Simulation summary

Compound & Space group & Case & Theory & Remark & Result & experimental value \\
\hline
ordered Hf0.25Zr0.25Ti0.5O2 & I-4 & - & SevenNet-0 (machine-learned potential) & - & heat of formation -3.27 eV per atom & - \\
RhThSi3 (100) & I4mm & 8.5 Å thick & r2SCAN meta-GGA & doubtful & density of states within about 0.2 eV of the Fermi energy 0.240 states/eV per atom & - \\
3R-MoS2 & R3m & two-dimensional crystal, 1 layer thick & DFT-LDA & - & E_vac − E_CBM 4.56 eV & MoS2 (P63/mmc): electron affinity 4 eV \\
Al5Cu3Au2 & C2/m & - & SevenNet-0 (machine-learned potential) & - & VRH shear modulus G 22.34 GPa; Young's modulus (Voigt–Reuss–Hill average) 63.06 GPa & - \\
rhombohedral WS2 & - & two-dimensional crystal, 5-layer-thick film & PBE+D3(BJ) & doubtful & E_vac − E_CBM 3.87 eV & - \\
ordered Hg0.4Zn0.6S & R3m & - & PET-OMat-S (machine-learned potential) & - & bulk modulus 59 GPa & - \\
Li5Sn2 & R-3m & neutral Sn vacancy, 28-atom cell, Sn-rich & RPBE & doubtful: it includes the strain energy of another functional's geometry & energy of formation 1.52 eV & - \\
MnCdSe2 (11-20) & R3m & 8.6 Å thick & DFT (PBEsol) & - & magnetization M 1.25 μ_B/atom & - \\
MgZn3O4 & P3m1 & (11-20) surface, 6.5 Å film & rigid-ion Morse (force field) & - & surface energy per unit area 1.27 J m-2 & - \\
In4Al2As5P & P1 & - & DFT (PBEsol) & doubtful: the gap is so narrow that the bands may be inverted & effective mass of electrons 0.02 m₀ & - \\
AlInNSb (11-20) & P3m1 & 5.8 Å thick & optB88-vdW & doubtful & work function 4.95 eV & - \\
CaCd2P2 & P-3m1 & (11-20) surface, 6.5 Å film & DFT (PBE) & - & surface energy per unit area 0.75 J m-2 & - \\